DFT results

[PBEsol ΔSCF on r²SCAN+rVV10 geometries] F-terminated m-HfO2(-111) (18.3 F nm⁻²), surface Hf atom (bonded to 3 O and 4 F, and to F of the adsorbate; 2.2 Å below the adsorbate-free surface's top heavy atom) beside intact adsorbed WF6, surface concentration Γ = 0.76 nm⁻² (remark: its lab check passed, but had no case like this; the surface is metastable, as it has a lower form; its calibration, in a metal, may not carry over; a bond of the surface opens; less sure for a transition metal in a compound): binding energy Eb of the hafnium 4f7/2 level with respect to the vacuum level of the surface without adsorbates (calibrated to one measured line) = 24.33 eV